Q: What does r²SCAN give for Hf12ZrN7 [R-3, #148]?
A: The mean Bader basin volume (Hf) is 17.3 Å³, the mean Bader basin volume (Zr) is 11.2 Å³ and the mean Bader basin volume (N) is 11.9 Å³.

Task: estimate the r²SCAN+rVV10 result for Rb2InSb2 [C2/m, #12].
Answer: mean Bader charge (Rb) 0.73 e, mean Bader charge (In) 0.32 e and mean Bader charge (Sb) -0.89 e

Task: estimate the r²SCAN+rVV10 shifted to the HSE06 gap result for K3VTe4 [I-43m, #217].
Answer: refractive index at long wavelengths 2.65, electronic permittivity 7.04, refractive index at 589 nm 2.78, onset of direct absorption at 1 per μm 1.30 eV, calculated onset above band gap 0.00 eV and onset of direct absorption at 10 per μm 1.70 eV

Task: estimate the r²SCAN+rVV10 result for NbV3Se2S6 [Pmm2, #25].
Answer: elastic constant (C44) 9.5 GPa, elastic constant (C55) 57.2 GPa and elastic constant (C66) 8.8 GPa

Q: What does r²SCAN give for Mn5As [Cmmm]?
A: The interband ε2 (0.5 eV) is 55, the interband ε2 (0.75 eV) is 34, the interband ε2 (1 eV) is 26, the interband ε2 (1.25 eV) is 25, the interband ε2 (1.5 eV) is 22 and the interband ε2 (2 eV) is 18.

Task: estimate the r²SCAN result for Sr3Au5 [Cmcm, #63].
Answer: interband ε2 (3 eV) 7.1 and interband ε2 (5 eV) 4.7

Task: estimate the r²SCAN result for CrMnIrSi [F-43m].
Answer: shear modulus 97.5 GPa, Young's modulus 252 GPa, Poisson ratio 0.29, density 10.6 g/cm³, hydrostatic bulk modulus 201 GPa and universal anisotropy index 0.54

Q: What does r²SCAN give for Mg5In4Ga2 [Pbam, #55]?
A: The plasma frequency is 6.19 eV, the rms Fermi velocity is 9.96 ×10⁵ m/s, the resistivity times mean free path is 13.5 ×10⁻¹⁶ Ω m², the lowest plasma frequency is 5.22 eV, the highest plasma frequency is 7.68 eV and the resistivity times mean free path along best axis is 9.54 ×10⁻¹⁶ Ω m².

Task: estimate the r²SCAN result for Pd10Au11Sn3 [P4mm, #99].
Answer: states at the Fermi level 0.21 per eV per atom

Task: estimate the r²SCAN+rVV10 result for ZnGa2Te2Se2 [C2, #5].
Answer: field gradient Vzz (Zn) -0.85 ×10²¹ V/m², field gradient's asymmetry (Zn) 0.39, quadrupole coupling size (Zn) 2.51 MHz, highest NQR line (Zn) 0.734 MHz, field gradient Vzz (Te) -29.3 ×10²¹ V/m² and field gradient's asymmetry (Te) 0.58

Task: estimate the r²SCAN+rVV10 result for RbPdI2Br6 [P1, #1].
Answer: electrons per atom (filled shells, Rb 4p) 6.0, band centre from the valence band top (filled shells, Rb 4p) -10.35 eV, electrons per atom (filled shells, Pd 4d) 8.7, band centre from the valence band top (filled shells, Pd 4d) -3.23 eV, electrons per atom (filled shells, I 5p) 4.8 and band centre from the valence band top (filled shells, I 5p) -2.11 eV

Task: estimate the r²SCAN result for VCoNiIr [Pmmm, #47].
Answer: reflectance (450 nm) 69 %, reflectance (550 nm) 69 %, reflectance (633 nm) 68 % and reflectance (650 nm) 68 %

Task: estimate the r²SCAN result for CaLa2NpN4 [Fmm2, #42].
Answer: electrons per atom (filled shells, Np 5f) 3.8, band centre from the valence band top (filled shells, Np 5f) -1.03 eV, electrons per atom (filled shells, N 2p) 4.0 and band centre from the valence band top (filled shells, N 2p) -2.48 eV

Q: What does r²SCAN give for Ca2InSbN [P4/mmm, #123] (remark: metallic, and in good metals electrons carry most of the heat)?
A: The bulk over shear modulus is 1.46, the longitudinal sound speed is 4.90 km/s, the transverse sound speed is 2.94 km/s, the mean sound speed is 3.25 km/s, the Debye temperature is 344 K and the minimum lattice thermal conductivity is 0.76 W/(m K).

Q: What does r²SCAN give for Pd8InTe2 [C2/m]?
A: The mean interband ε2 from 800 to 2500 nm is 39.

Q: What does r²SCAN give for LiMg2In3 [Cmmm, #65]?
A: The mean Bader charge (Li) is 0.87 e, the mean Bader charge (Mg) is 1.44 e and the mean Bader charge (In) is -1.25 e.

Task: estimate the r²SCAN result for ScTi2N [Cmmm].
Answer: permittivity at 633 nm (ε1) -4.9 and permittivity at 633 nm (ε2) 19

Q: What does r²SCAN shifted to the HSE06 gap with spin–orbit coupling give for CsHgIrF6 [P312, #149]?
A: The refractive index at 589 nm (across c) is 2.53 and the refractive index at 589 nm (along c) is 1.56.

Q: What does r²SCAN give for YAg4Zn [C2/m, #12]?
A: The width of hyperbolic range is 0.00 eV and the mean interband ε2 from 800 to 2500 nm is 41.

Task: estimate the r²SCAN result for V2Rh3Cu [P2/m, #10].
Answer: magnetic moment 0.00 μB per atom

Q: What does r²SCAN give for kingstonite (Rh3S4) [C2/m]?
A: The plasma frequency is 1.43 eV, the rms Fermi velocity is 2.46 ×10⁵ m/s, the resistivity times mean free path is 64.9 ×10⁻¹⁶ Ω m², the lowest plasma frequency is 1.11 eV, the highest plasma frequency is 1.68 eV and the resistivity times mean free path along best axis is 48.9 ×10⁻¹⁶ Ω m².

Q: What does r²SCAN give for Eu6OsO12 [R-3, #148]?
A: The mean Bader basin volume (Eu) is 15.3 Å³, the mean Bader basin volume (Os) is 10.3 Å³ and the mean Bader basin volume (O) is 14.1 Å³.

Q: What does r²SCAN+rVV10 give for C11H10Cl4N2Pd [P-1, #2]?
A: The mean Bader basin volume (N) is 12.1 Å³, the mean Bader basin volume (H) is 5.9 Å³, the mean Bader basin volume (Pd) is 17.8 Å³, the mean Bader basin volume (C) is 10.2 Å³ and the mean Bader basin volume (Cl) is 30.1 Å³.

Q: What does r²SCAN give for Ta4CoGe [P4/mcc, #124]?
A: The shear modulus is 130 GPa, the Young's modulus is 327 GPa, the Poisson ratio is 0.25, the density is 14.7 g/cm³, the hydrostatic bulk modulus is 222 GPa and the universal anisotropy index is 0.01.